Computed values

Formula & Space group & Functional & Remark & Result \\
\hline
tetragonal KNa2AsS4 & No. 121 & DFT-r2SCAN & - & directionally averaged hole effective mass (harmonic mean) 1.705 m₀ \\
tetragonal Mg2ZnCdTe4 & No. 82 & DFT-r2SCAN & - & directionally averaged hole effective mass (harmonic mean) 0.347 m₀ \\
PoAlGaSe4 & I-4 & BLYP & - & directionally averaged hole effective mass (harmonic mean) 0.849 m₀ \\
monoclinic Mg2Zn2Se3Te & No. 6 & DFT (LDA) & - & directionally averaged hole effective mass (harmonic mean) 0.273 m₀ \\
orthorhombic Sc2Ga3AlN6 & No. 65 & DFT-r2SCAN & - & directionally averaged hole effective mass (harmonic mean) 0.408 m₀ \\
tetragonal Na2BaSrAs2 & No. 115 & N12 & - & directionally averaged hole effective mass (harmonic mean) 1.134 m₀; polycrystalline shear modulus in the Voigt-Reuss-Hill approximation 12.57 GPa; polycrystalline Young's modulus (Hill) 32.84 GPa; elastic modulus C11 44.90 GPa; elastic modulus C12 24.11 GPa \\
hexagonal RbLiO2 & No. 194 & r2SCAN-L & - & directionally averaged hole effective mass (harmonic mean) 1.799 m₀ \\
triclinic ScInTeS5 & No. 1 & DFT-HSE06 & doubtful & directionally averaged hole effective mass (harmonic mean) 1.603 m₀ \\
monoclinic K2TlInI4 & No. 10 & r2SCAN+rVV10 & - & directionally averaged hole effective mass (harmonic mean) 1.182 m₀ \\
trigonal InGaAlN3 & No. 156 & TASK & doubtful & directionally averaged hole effective mass (harmonic mean) 0.539 m₀ \\
orthorhombic Cs3NbO4 & No. 44 & WC & doubtful & directionally averaged hole effective mass (harmonic mean) 4.726 m₀ \\
hexagonal ScTlSe2 & No. 194 & MN15-L & - & directionally averaged hole effective mass (harmonic mean) 0.292 m₀ \\
tetragonal Zn2SiTe4 & No. 121 & LAK & doubtful & directionally averaged hole effective mass (harmonic mean) 0.608 m₀ \\
trigonal HfZr2S3Se3 & No. 156 & r2SCAN+D3(BJ) & - & directionally averaged hole effective mass (harmonic mean) 0.327 m₀ \\
Ba2Sc2Ag2SeS5 & Cm & TM & - & directionally averaged hole effective mass (harmonic mean) 0.534 m₀ \\
tetragonal BaMoO4 (barium molybdate) & No. 141 & DFT-r2SCAN & doubtful & directionally averaged hole effective mass (harmonic mean) 2.738 m₀ \\
monoclinic BaSr3C8 & No. 5 & DFT-r2SCAN & doubtful & directionally averaged hole effective mass (harmonic mean) 3.859 m₀ \\
rhombohedral InGa3Al4As8 & No. 160 & DFT (LDA) & - & directionally averaged hole effective mass (harmonic mean) 0.190 m₀ \\
tetragonal Mg2AgInTe4 & No. 121 & DFT-r2SCAN & - & directionally averaged hole effective mass (harmonic mean) 0.336 m₀ \\
ScSi2TaO8 & I-4m2 & SG4 & - & directionally averaged hole effective mass (harmonic mean) 2.521 m₀ \\
GaAl4As5 & Imm2 & N12 & - & directionally averaged hole effective mass (harmonic mean) 0.218 m₀ \\
rhombohedral KAlSbH & No. 160 & PBEsol+D4 & - & directionally averaged hole effective mass (harmonic mean) 0.266 m₀; polycrystalline shear modulus in the Voigt-Reuss-Hill approximation 17.03 GPa; polycrystalline Young's modulus (Hill) 42.68 GPa; elastic modulus C11 67.75 GPa; elastic modulus C12 24.79 GPa \\
rhombohedral NaGaIn2F6 & No. 166 & DFT-PBEsol & - & directionally averaged hole effective mass (harmonic mean) 1.867 m₀; polycrystalline shear modulus in the Voigt-Reuss-Hill approximation 11.94 GPa; polycrystalline Young's modulus (Hill) 33.11 GPa; νH 0.387; longitudinal acoustic velocity (polycrystalline average) 3.631 km s⁻¹ \\
monoclinic Be2Sn2P3As & No. 5 & DFT-PBEsol & - & directionally averaged hole effective mass (harmonic mean) 0.207 m₀; polycrystalline shear modulus in the Voigt-Reuss-Hill approximation 48.97 GPa; polycrystalline Young's modulus (Hill) 120.7 GPa; νH 0.233; longitudinal acoustic velocity (polycrystalline average) 5.669 km s⁻¹ \\
tetragonal RbLiMgCl4 & No. 107 & optB88-vdW & - & directionally averaged hole effective mass (harmonic mean) 1.258 m₀ \\
orthorhombic ZrV2O4 & No. 74 & DFT-PBEsol & - & directionally averaged hole effective mass (harmonic mean) 0.441 m₀; polycrystalline shear modulus in the Voigt-Reuss-Hill approximation 66.10 GPa; polycrystalline Young's modulus (Hill) 180.7 GPa; largest atomic spin magnetic moment 1.710 μ_B; νH 0.367 \\
orthorhombic CaMgY4O8 & No. 38 & vdW-DF-cx & doubtful & directionally averaged hole effective mass (harmonic mean) 1.237 m₀ \\
rhombohedral AsSb3STe5 & No. 160 & DFT (LDA) & doubtful: the gap is so narrow that the bands may be inverted & directionally averaged hole effective mass (harmonic mean) 0.064 m₀ \\
monoclinic LaLuY2O6 & No. 6 & r2SCAN+D3(BJ) & doubtful & directionally averaged hole effective mass (harmonic mean) 1.206 m₀ \\
trigonal In3GaAl2N6 & No. 156 & TASK & - & directionally averaged hole effective mass (harmonic mean) 0.605 m₀ \\
monoclinic AlGaPBi & No. 9 & DFT-PBEsol & - & directionally averaged hole effective mass (harmonic mean) 0.085 m₀; polycrystalline shear modulus in the Voigt-Reuss-Hill approximation 33.63 GPa; polycrystalline Young's modulus (Hill) 85.14 GPa; largest normal-mode wavenumber at the simulation cell's Brillouin-zone center 420.4 1/cm; formation energy referenced to the I-42d phases of Al2PBi and Ga2PBi 3.658 meV per atom; νH 0.266 \\
trigonal Ba5Sb4O15 & No. 164 & r2SCAN+D3(BJ) & - & directionally averaged hole effective mass (harmonic mean) 1.452 m₀ \\